DFT results

ZnSc2GeN4 (Pm) | PET-MAD-S 1.6 (machine-learned potential) | shear modulus (Hill average): 53.84 GPa | Young's modulus (Hill average): 143.0 GPa | Poisson's ratio (Hill average): 0.328 | longitudinal speed of sound in a polycrystal: 6.794 km/s | transverse speed of sound in a polycrystal: 3.438 km/s | elastic Debye temperature: 488.8 K
AuNO2F6 (P2/m) | PBEsol+D3(BJ) | lowest optical phonon at the zone centre (negative if imaginary): 15.64 cm⁻¹
ZrCdNAs (R-3m) | TM (remark: doubtful: it includes the strain energy of another functional's geometry) | energy of formation: -0.74 eV per atom
PbGeSi2O8 (Immm) | r²SCAN | hole mass (harmonic mean over directions): 1.452 m_e
Ca2Li3Ga (Cm) | BEEF-vdW | density of states within about 0.2 eV of the Fermi level: 0.622 states/eV per atom
Sc2PtAg (P4/mmm) | r²SCAN | volume: 18.7 Å³ per atom
B-type Sc2O3 (C2/m), +0.75% uniaxial strain along [001] | r2SCAN+rVV10 | energy relative to the unstrained cell: 0.610 meV/atom | uniaxial stress, positive in tension: 2.376 GPa
CaIn4Bi2 (C2/m) | HSE06 | energy of formation: -0.20 eV per atom